DFT results

When the Mo/o-Hf0.5Zr0.5O2/Mo stack in short circuit ((001)-oriented Pca2_1 film, (110)-oriented metal) (8 cation planes thick, ordered alloy, bcc Mo strained to the film, abrupt single-domain model, polarization referenced to cubic fluorite, at the top interface all outermost cations replaced by V and 1/2 O added per outermost cation, P pointing away from the top interface) is calculated with PBEsol on r2SCAN+rVV10 geometries (remark: the same calculation in HSE06 missed its lab check; sensitive to spin), the electron Schottky barrier height with polarization pointing away from the interface is 1.90 eV, the conduction-band offset from the electrode Fermi level (P toward the interface) is 1.22 eV, the E_F − E_V at the interface that the polarisation points away from is 2.16 eV and the E_F − E_V at the interface that the polarisation points towards is 2.84 eV.

When a ferroelectric Pca2_1 Hf0.5Zr0.5O2(001) film sandwiched between Ti-terminated TiN(111) electrodes under short-circuit conditions (8 cation planes thick, ordered alloy, rock-salt TiN strained to fit the film, abrupt single-domain model, polarization counted from cubic fluorite, with 1/2 O added and 1/2 H added for each outermost cation at its top interface, polarized toward the top interface) is calculated with PBEsol with a finer k-mesh on r2SCAN+rVV10 geometries (remark: the same calculation in HSE06 missed its lab check), the electron Schottky barrier height with polarization pointing away from the interface is 0.78 eV, the conduction-band offset from the electrode Fermi level (P toward the interface) is 0.91 eV, the E_F − E_V at the interface that the polarisation points away from is 3.28 eV and the E_F − E_V at the interface that the polarisation points towards is 3.15 eV.

When the Ru/o-ZrO2/Ru stack in short circuit ((111)-oriented Pca2_1 film, (0001)-oriented metal) (6 cation planes thick, hcp Ru strained to fit the film, abrupt single-domain model, polarization counted from cubic fluorite, with 1/2 H added for each outermost cation at its top interface, polarized toward the top interface) is calculated with RPBE on r2SCAN+rVV10 geometries (remark: the same calculation in HSE06 missed its lab check), the electron Schottky barrier height with polarization pointing away from the interface is 1.44 eV, the conduction-band offset from the electrode Fermi level (P toward the interface) is 1.53 eV, the E_F − E_V at the interface that the polarisation points away from is 2.50 eV and the E_F − E_V at the interface that the polarisation points towards is 2.41 eV.

We ran PBEsol on r2SCAN+rVV10 geometries on a shorted capacitor of tetragonal (P4mm) PbZr0.5Ti0.5O3 (001) between TiN(001) electrodes (16 cation planes thick, ending in (Zr,Ti)O2 below and PbO above, ordered alloy, rock-salt TiN strained to fit the film, abrupt single-domain model, polarized away from the top interface) (remark: the same calculation in HSE06 missed its lab check; the electrode is strained by up to 5.5%; sensitive to spin; carriers spilled into the film in r2SCAN+rVV10, so barriers and fields reflect a pinned band edge, not the interface; electrons in the film probably pin an interface's barrier) and found that its electron Schottky barrier height with polarization pointing away from the interface is 0.04 eV, its conduction-band offset from the electrode Fermi level (P toward the interface) is -0.29 eV, its E_F − E_V at the interface that the polarisation points away from is 2.35 eV and its E_F − E_V at the interface that the polarisation points towards is 2.68 eV.

When a shorted capacitor of polar (Pca21) Hf0.5Zr0.5O2 (001) on Ti-ended TiN(111) and under Pd(111) (8 cation planes thick, ordered alloy, rock-salt TiN and fcc Pd strained to fit the film, abrupt single-domain model, polarization counted from cubic fluorite, polarized toward the top interface) is calculated with LDA on r2SCAN+rVV10 geometries (remark: the same calculation in HSE06 missed its lab check; the top electrode is strained by up to 5.4%), the electron Schottky barrier height with polarization pointing away from the interface is 0.99 eV, the conduction-band offset from the electrode Fermi level (P toward the interface) is 3.02 eV, the E_F − E_V at the interface that the polarisation points away from is 3.08 eV and the E_F − E_V at the interface that the polarisation points towards is 1.05 eV.